Formula; Space group; System; Theory; Remark; Result
AlCl₃ on Al/Ru-terminated RuAl(110); -; -; RPBE//rev-vdW-DF2; the same calculation in rev-vdW-DF2 missed its lab check; "surface binding energy of the adsorbate, E_b (negative if bound) -1.22 eV; formation energy relative to Al(s), HCl(g) and H₂(g) -4.11 eV"
prereaction complex for gas-phase formation of Hf(OOH)I₃ and HI from HfI₄ and H₂O₂ by protonolysis; -; singlet; r2SCAN-D4//ωB97X-D3(BJ); not checked against measurements; H_rel (298 K, separated reactants as zero) -56.3 kJ mol⁻¹
AlClF₂ on Al-terminated Ni₂Al₃(10-11); -; -; r2SCAN+rVV10//rev-vdW-DF2; the same calculation in rev-vdW-DF2 missed its lab check; "surface binding energy of the adsorbate, E_b (negative if bound) -2.81 eV; ΔE_form (ref. Al(s), HCl(g), HF(g), H₂(g)) -6.39 eV"
tetragonal PbZr₀.₅Ti₀.₅O₃(001) thin film (space group P4mm) with palladium (001) top and bottom electrodes shorted together; -; 17 cation planes thick, ending in (Zr,Ti)O2, ordered alloy, fcc Pd strained to fit the film, abrupt single-domain model; RPBE on r2SCAN+rVV10 geometries; "the same calculation in r2SCAN+rVV10 missed its lab check; sensitive to spin; includes any change in the interface's bonding"; ferroelectric modulation of the electron barrier height (polarisation away from minus towards the electrode) 1.12 eV
reaction chd* → cyclo[CH2CHCHCHCHCH]* + H* on Ru(0001) precovered with 1.3 cod per nm²; -; 1.59 nm² cell, chd: 1,3-cyclohexadiene, cod: 1,5-cyclooctadiene; rev-vdW-DF2; -; "d(C–H) at the transition state for the bond being cleaved 1.36 Å; rigid-slab imaginary frequency at the first-order saddle point, given as a positive number 422 cm-1; net Bader charge of the adsorbate at the transition state -0.47 e; E_ZPE(TS) − E_ZPE(IS) -0.12 eV"
fluorine-passivated α-Al₂O₃(0001) with 15.3 fluorine atoms per nm²; -; "ligand transfer F* + TiCl4 → Cl* + TiFCl3, which hands Cl to a top Al atom (originally bonded to 3 O and 3 F; already with 2 Cl in place of as many F), 1.37 nm² cell"; rev-vdW-DF2//r2SCAN+rVV10; "not checked against measurements; a surface atom is also pulled from its site; the product has a lower form"; "reaction energy ΔE = E(separated products) − E(separated reactants) 1.73 eV; product desorption energy 1.10 eV"
CHCHC* ⟶ CHCC* + H* on the Si-terminated ZrSi₂(021) surface (c < a < b); -; -; RPBE//rev-vdW-DF2; a much lower path may exist; forward activation barrier from the adsorbed reactant 1.57 eV
silicon carbodiimide nitride; Aea2, No. 41; substitutional Cr on the C site; r²SCAN; -; "d_min(Cr–N), q = +2 1.60 Å; Cr displacement from the ideal lattice site, charge state +2 1.15 Å; d_min(Cr–N), q = +1 1.62 Å; Cr displacement from the ideal lattice site, charge state +1 1.05 Å; d_min(Cr–N), q = 0 1.66 Å; Cr displacement from the ideal lattice site, charge state 0 0.95 Å"